Within rev-vdW-DF2, the reaction CH2C* → CH2* + C* on Ru(10-11) is found to have a stretched C–C distance of the dissociating bond in the transition state of 1.96 Å, a ν‡ (magnitude of the imaginary frequency, fixed slab) of 432 cm⁻¹, a q_Bader(ads) at the TS of -0.90 e and a ΔE_ZPE‡ for the forward reaction of -0.11 eV.
Within rev-vdW-DF2, the reaction cyclo[CCCH2CCHCHCHCH]* → CH2CCHCHCHCHCC* on Si-terminated PtSi(011) (axes b < a < c) is found to have a stretched C–C distance of the dissociating bond in the transition state of 2.19 Å, a ν‡ (magnitude of the imaginary frequency, fixed slab) of 316 cm⁻¹, a q_Bader(ads) at the TS of -1.34 e and a ΔE_ZPE‡ for the forward reaction of -0.05 eV.
the elementary step CHCHCHC(C)CH* → CHCHCH* + CHCC* on Ni-terminated δ-phase Ni2Si(100) (b < a < c setting) was studied in rev-vdW-DF2, where its stretched C–C distance of the dissociating bond in the transition state equals 2.17 Å, its ν‡ (magnitude of the imaginary frequency, fixed slab) equals 422 cm⁻¹, its q_Bader(ads) at the TS equals -2.14 e and its ΔE_ZPE‡ for the forward reaction equals -0.14 eV.
Within rev-vdW-DF2, the CHCCHCHC* fragmentation step giving CCHCHC* + CH* on an Co(0001) slab is found to have a stretched C–C distance of the dissociating bond in the transition state of 1.89 Å, a ν‡ (magnitude of the imaginary frequency, fixed slab) of 453 cm⁻¹, a q_Bader(ads) at the TS of -1.34 e and a ΔE_ZPE‡ for the forward reaction of -0.07 eV.
the reaction CHCHCC* → C2H2* + C2* on Mo(110) was studied in rev-vdW-DF2, where its stretched C–C distance of the dissociating bond in the transition state equals 1.81 Å, its ν‡ (magnitude of the imaginary frequency, fixed slab) equals 289 cm⁻¹, its q_Bader(ads) at the TS equals -2.23 e and its ΔE_ZPE‡ for the forward reaction equals -0.04 eV.
Within rev-vdW-DF2, *CHCCH → *CHC + *CH on NiSi(111) (Ni/Si-terminated, Si precoverage 10.4 nm⁻²) (surface cell area 1.16 nm²) (remark: the surface itself rearranges) is found to have a stretched C–C distance of the dissociating bond in the transition state of 3.16 Å, a ν‡ (magnitude of the imaginary frequency, fixed slab) of 33 cm⁻¹, a q_Bader(ads) at the TS of -3.91 e and a ΔE_ZPE‡ for the forward reaction of -0.12 eV.
the reaction cyclo[CCHCHCHCH]* → CHCHCHCHC* on N/Ti-terminated TiN(100) was studied in rev-vdW-DF2, where its stretched C–C distance of the dissociating bond in the transition state equals 2.32 Å, its ν‡ (magnitude of the imaginary frequency, fixed slab) equals 259 cm⁻¹, its q_Bader(ads) at the TS equals -0.92 e and its ΔE_ZPE‡ for the forward reaction equals -0.08 eV.
Within rev-vdW-DF2, the CF3C(O)CC(CF3)O* fragmentation step giving CC(CF3)O* + CF3CO* on an Ir(111) slab is found to have a stretched C–C distance of the dissociating bond in the transition state of 1.98 Å, a ν‡ (magnitude of the imaginary frequency, fixed slab) of 323 cm⁻¹, a q_Bader(ads) at the TS of -1.15 e and a ΔE_ZPE‡ for the forward reaction of -0.09 eV.
CHCHCC(ads) → C2H2(ads) + C2(ads) on mixed-terminated (Al/Ir) IrAl(110) was studied in rev-vdW-DF2, where its stretched C–C distance of the dissociating bond in the transition state equals 1.97 Å, its ν‡ (magnitude of the imaginary frequency, fixed slab) equals 413 cm⁻¹, its q_Bader(ads) at the TS equals -1.60 e and its ΔE_ZPE‡ for the forward reaction equals -0.07 eV.
Within rev-vdW-DF2, the reaction star-C4* → CCC* + C* on Al/Sc-terminated Al3Sc(111) (star-C4: three bare carbon atoms around a fourth) is found to have a stretched C–C distance of the dissociating bond in the transition state of 2.45 Å, a ν‡ (magnitude of the imaginary frequency, fixed slab) of 274 cm⁻¹, a q_Bader(ads) at the TS of -4.82 e and a ΔE_ZPE‡ for the forward reaction of -0.06 eV.
the reaction CH3C(CH2)O* → CH3CO* + CH2* on Cu(111) was studied in rev-vdW-DF2, where its stretched C–C distance of the dissociating bond in the transition state equals 2.40 Å, its ν‡ (magnitude of the imaginary frequency, fixed slab) equals 99 cm⁻¹, its q_Bader(ads) at the TS equals -0.76 e and its ΔE_ZPE‡ for the forward reaction equals -0.13 eV.
Within rev-vdW-DF2, the reaction CCHCHCCHC* → CHCCHCHC* + C* on Rh(111) precovered with 4.0 CO per nm² (1.01 nm² cell) is found to have a stretched C–C distance of the dissociating bond in the transition state of 2.13 Å, a ν‡ (magnitude of the imaginary frequency, fixed slab) of 314 cm⁻¹, a q_Bader(ads) at the TS of -0.57 e and a ΔE_ZPE‡ for the forward reaction of -0.06 eV.